Q: What does transition-state theory on r²SCAN+rVV10 give for the reaction Mo(CO)6 → Mo(CO)5* + CO* at a full inhibitor layer of trimethoxy(phenyl)silane (bound by SiPh(OMe)3 → SiC9H13O3* + ½ H2; 1.3 per nm²), less one molecule per cell, on clean (110) surface of molybdenum (1.54 nm² supercell, gas pressure 10 Pa) (remark: not checked against measurements; from a constrained structure, not a true saddle; with estimated vibrations)?
A: The log10(r_net / s⁻¹) per site at 150 °C, competing reactions neglected is 4.2, the log10(r_net / s⁻¹) per site at 250 °C, competing reactions neglected is 4.2 and the log10(r_net / s⁻¹) per site at 350 °C, competing reactions neglected is 4.1.

Task: estimate the transition-state theory on r²SCAN+rVV10 result for the reaction [C8H17O3P]H* + MoCl5 → [C8H17O3P]MoCl4* + HCl at a full inhibitor layer of octylphosphonic acid (bound by OctPO3H2 + NH2* → PC8H18O3* + NH3; 4.3 per nm²) on non-crystalline Si₃N₄ with 4.3 surface NH₂ and 4.3 surface NH per square nanometer (1.16 nm² supercell, gas pressure 10 Pa) (remark: not checked against measurements; a chelated product may be lower; from a constrained structure, not a true saddle; its edge-sharing tetrahedra may be unusually reactive; one patch of a glass that a learned potential made; the products lie above the transition state; the slab has a lower form; with estimated vibrations).
Answer: log10(r_net / s⁻¹) per site at 250 °C, competing reactions neglected -18.1, log10(r_net / s⁻¹) per site at 400 °C, competing reactions neglected -14.5 and log10(r_net / s⁻¹) per site at 550 °C, competing reactions neglected -12.2

Task: estimate the transition-state theory on optB88-vdW//r²SCAN+rVV10 result for the reaction AlMe3 → AlMe2* + Me* (AlMe3 = trimethylaluminium) at a full inhibitor layer of bis(dimethylamino)dimethylsilane (bound by SiMe2(NMe2)2 → SiC4H12N* + C2H6N*; 1.3 per nm²) on clean (110) surface of tungsten (1.48 nm² supercell, gas pressure 10 Pa) (remark: not checked against measurements; from a constrained structure, not a true saddle; the product can fall back, so it assumes a further step that takes 1 s; the top may be a constrained point on the way into the layer; with estimated vibrations).
Answer: log10(r_net / s⁻¹) per site at 150 °C, competing reactions neglected -10.3, log10(r_net / s⁻¹) per site at 250 °C, competing reactions neglected -11.2 and log10(r_net / s⁻¹) per site at 350 °C, competing reactions neglected -11.8

Task: estimate the transition-state theory on rev-vdW-DF2//r²SCAN+rVV10 result for the reaction MoO2Br* + H2 → MoHOBr(OH)* on amorphous SiO₂ at 4.1 OH per nm² with surface O-MoO₂Br* formed via O-H* + MoO₂Br₂ → O-MoO₂Br* + HBr (1.45 nm² supercell, gas pressure 10 Pa) (remark: not checked against measurements; a lower path may exist; one patch of a glass that a learned potential made; the product can fall back, so it assumes a further step that takes 1 s; the slab has a lower form; with estimated vibrations).
Answer: log10(r_net / s⁻¹) per site at 150 °C, competing reactions neglected -14.2, log10(r_net / s⁻¹) per site at 250 °C, competing reactions neglected -13.0, log10(r_net / s⁻¹) per site at 350 °C, competing reactions neglected -12.8 and log10(r_net / s⁻¹) per site at 450 °C, competing reactions neglected -12.6

Task: estimate the transition-state theory on ωB97M-V//r²SCAN+rVV10 result for the reaction O-H* + HfCl4 → O-HfCl3* + HCl at a full inhibitor layer of iodoethane (bound by EtI → C2H5* + I*; 1.7 per nm²) on amorphous HfO₂ with 6.7×10¹⁴ OH/cm² (1.19 nm² supercell, gas pressure 10 Pa) (remark: not checked against measurements; one patch of a glass that a learned potential made; with estimated vibrations).
Answer: log10(r_net / s⁻¹) per site at 150 °C, competing reactions neglected -2.3, log10(r_net / s⁻¹) per site at 250 °C, competing reactions neglected 0.6 and log10(r_net / s⁻¹) per site at 350 °C, competing reactions neglected 2.6

Q: What does transition-state theory on r²SCAN+rVV10 give for the reaction Ru(dmbd)(CO)3 → C9H9O3Ru* + H* (by C-H scission; Ru(dmbd)(CO)3 = tricarbonyl(2,3-dimethylbutadiene)ruthenium) on a-MoO₃ surface (4.1 OH nm⁻²) representing the native oxide of molybdenum (1.46 nm² supercell, gas pressure 10 Pa) (remark: this method missed its lab check on sticking probabilities; a by-product's leaving isn't counted; an electron probably moves on adsorption; from a constrained structure, not a true saddle; one patch of a glass that a learned potential made; the product can fall back, so it assumes a further step that takes 1 s; with estimated vibrations)?
A: The log10(r_net / s⁻¹) per site at 150 °C, competing reactions neglected is -7.9, the log10(r_net / s⁻¹) per site at 250 °C, competing reactions neglected is -9.2, the log10(r_net / s⁻¹) per site at 350 °C, competing reactions neglected is -10.1 and the log10(r_net / s⁻¹) per site at 450 °C, competing reactions neglected is -10.7.

Q: What does transition-state theory on r²SCAN+rVV10 give for the reaction [C5HF6O2]* + MoCl5 → Cl* + [C5HF6O2]MoCl4* at a full inhibitor layer of hexafluoroacetylacetone (enol) (bound by Hhfac + OH* → C5HO2F6* + H2O; 2.7 per nm²) on amorphous Al2O3 with 7.2 OH per nm² (1.11 nm² cell, gas at 10 Pa) (remark: not checked against measurements; from a constrained structure, not a true saddle; one patch of a glass that a learned potential made; the final products' energy is unknown; the slab has a lower form; with estimated vibrations)?
A: The log10(r_net / s⁻¹) per site at 250 °C, competing reactions neglected is -32.7, the log10(r_net / s⁻¹) per site at 400 °C, competing reactions neglected is -26.0 and the log10(r_net / s⁻¹) per site at 550 °C, competing reactions neglected is -21.7.

Q: What does transition-state theory on optB88-vdW//r²SCAN+rVV10 give for the reaction C6H13S* + H2O → HexSH + OH* at a full inhibitor layer of hexanethiol (bound by HexSH → C6H13S* + ½ H2; 5.7 per nm²) on clean (0001) surface of ruthenium (1.57 nm² supercell, gas pressure 10 Pa) (remark: r2SCAN+rVV10 missed its lab check on layers' densities and losses; a higher saddle may lie on the way; the loss may only thin the layer)?
A: The log10(r_net / s⁻¹) per site at 150 °C, competing reactions neglected is -24.0, the log10(r_net / s⁻¹) per site at 250 °C, competing reactions neglected is -18.0, the log10(r_net / s⁻¹) per site at 350 °C, competing reactions neglected is -14.0 and the log10(r_net / s⁻¹) per site at 450 °C, competing reactions neglected is -11.1.

Task: estimate the transition-state theory on r²SCAN+rVV10 result for the reaction C6H6N* + NH3 → aniline + NH2* at a full inhibitor layer of aniline (bound by aniline → C6H6N* + ½ H2; 5.4 per nm²) on clean (111) surface of copper (1.48 nm² supercell, gas pressure 10 Pa) (remark: this method missed its lab check on layers' densities and losses; the loss may only thin the layer; the reference surface relaxed to a lower form).
Answer: log10(r_net / s⁻¹) per site at 150 °C, competing reactions neglected -5.9, log10(r_net / s⁻¹) per site at 250 °C, competing reactions neglected -4.5, log10(r_net / s⁻¹) per site at 350 °C, competing reactions neglected -3.5 and log10(r_net / s⁻¹) per site at 450 °C, competing reactions neglected -2.7

Q: What does transition-state theory on optB88-vdW//r²SCAN+rVV10 give for the reaction MoCl5 → MoCl4* + Cl* at a full inhibitor layer of pivalic acid (bound by tBuCOOH → C5H9O2* + ½ H2; 3.9 per nm²), less one molecule per cell, on clean TiN (100) facet (1.78 nm² supercell, gas pressure 10 Pa) (remark: not checked against measurements; a product has no bond to the surface, and might desorb; each molecule is taken to wait as the bound ion; the adsorbed precursor is ionized, so this holds only at about one per cell; the product can fall back, so it assumes a further step that takes 1 s; with estimated vibrations)?
A: The log10(r_net / s⁻¹) per site at 250 °C, competing reactions neglected is 2.0, the log10(r_net / s⁻¹) per site at 400 °C, competing reactions neglected is -1.1 and the log10(r_net / s⁻¹) per site at 550 °C, competing reactions neglected is -3.6.

Q: What does transition-state theory on optB88-vdW//r²SCAN+rVV10 give for the reaction Hacac → acac* + H* (by O-H scission; Hacac = acetylacetone (enol)) on amorphous Ta₂O₅ with 4.7×10¹⁴ OH/cm² (1.27 nm² supercell, gas pressure 10 Pa) (remark: r2SCAN+rVV10 missed its lab check on sticking probabilities; one patch of a glass that a learned potential made; the product can fall back, so it assumes a further step that takes 1 s; the product is barely a minimum; the slab has a lower form; with estimated vibrations)?
A: The log10(r_net / s⁻¹) per site at 150 °C, competing reactions neglected is -2.2, the log10(r_net / s⁻¹) per site at 250 °C, competing reactions neglected is -3.5, the log10(r_net / s⁻¹) per site at 350 °C, competing reactions neglected is -5.3 and the log10(r_net / s⁻¹) per site at 450 °C, competing reactions neglected is -6.7.

Q: What does transition-state theory on HSE06-D3(BJ)//r²SCAN+rVV10 give for the reaction O-H* + MoCl5 → O-MoCl4* + HCl at a full inhibitor layer of bis(dimethylamino)dimethylsilane (bound by SiMe2(NMe2)2 + H* → SiC4H12N* + C2H7N; 1.4 per nm²) on Cu2O(100) with 5.6 bridging OH per nm² (a model of copper's native oxide) (1.43 nm² cell, gas at 10 Pa) (remark: not checked against measurements; an unconfirmed saddle; its electronic state is in doubt; with estimated vibrations)?
A: The log10(r_net / s⁻¹) per site at 250 °C, competing reactions neglected is 4.0, the log10(r_net / s⁻¹) per site at 400 °C, competing reactions neglected is 4.1 and the log10(r_net / s⁻¹) per site at 550 °C, competing reactions neglected is 4.0.

Q: What does transition-state theory on optB88-vdW//r²SCAN+rVV10 give for the reaction O-H* + MoO2Cl2 → O-MoO2Cl* + HCl at a full inhibitor layer of butylphosphonic acid (bound by BuPO3H2 + OH* → PC4H10O3* + H2O; 4.5 per nm²), less one molecule per cell, on m-ZrO₂(-111) hydroxylated with 4.5 bridging OH nm⁻² (1.33 nm² supercell, gas pressure 10 Pa) (remark: not checked against measurements; from a constrained structure, not a true saddle; the reference layer relaxed to a lower form; with estimated vibrations)?
A: The log10(r_net / s⁻¹) per site at 250 °C, competing reactions neglected is -5.1, the log10(r_net / s⁻¹) per site at 400 °C, competing reactions neglected is -4.3 and the log10(r_net / s⁻¹) per site at 550 °C, competing reactions neglected is -3.8.

Task: estimate the transition-state theory on r²SCAN+rVV10 result for the reaction B2H6 → B2H5* + H* on clean Si₀.₅Ge₀.₅(100)-p(2×2) with buckled dimers (1.22 nm² supercell, gas pressure 10 Pa) (remark: this method missed its lab check on sticking probabilities; a by-product's leaving isn't counted; a lower path may exist; one random arrangement of the alloy; other bonds change too; the product can fall back, so it assumes a further step that takes 1 s).
Answer: log10(r_net / s⁻¹) per site at 150 °C, competing reactions neglected 3.7, log10(r_net / s⁻¹) per site at 250 °C, competing reactions neglected 1.8, log10(r_net / s⁻¹) per site at 350 °C, competing reactions neglected -0.2 and log10(r_net / s⁻¹) per site at 450 °C, competing reactions neglected -1.7

Task: estimate the transition-state theory on optB88-vdW//r²SCAN+rVV10 result for the reaction MoCl5 → MoCl4* + Cl* at a full inhibitor layer of aniline (bound by aniline → C6H6N* + ½ H2; 2.0 per nm²), less one molecule per cell, on bare Co(0001) (1.47 nm² cell, gas at 10 Pa) (remark: not checked against measurements; an unconfirmed saddle; its electronic state is in doubt; the product can fall back, so it assumes a further step that takes 1 s; with estimated vibrations).
Answer: log10(r_net / s⁻¹) per site at 250 °C, competing reactions neglected 3.4, log10(r_net / s⁻¹) per site at 400 °C, competing reactions neglected 2.7 and log10(r_net / s⁻¹) per site at 550 °C, competing reactions neglected 2.2

Task: estimate the transition-state theory on r²SCAN+rVV10 result for the reaction O-H* + HfCp2Cl2 → O-Hf(C5H5)Cl2* + CpH (with further changes of bonds; HfCp2Cl2 = dichlorobis(cyclopentadienyl)hafnium) on amorphous TiO₂ with 4.1×10¹⁴ OH/cm² (1.46 nm² supercell, gas pressure 10 Pa) (remark: this method missed its lab check on sticking probabilities; one patch of a glass that a learned potential made; other bonds change too; with estimated vibrations).
Answer: log10(r_net / s⁻¹) per site at 150 °C, competing reactions neglected 3.9, log10(r_net / s⁻¹) per site at 250 °C, competing reactions neglected 3.5, log10(r_net / s⁻¹) per site at 350 °C, competing reactions neglected 2.6 and log10(r_net / s⁻¹) per site at 450 °C, competing reactions neglected 2.0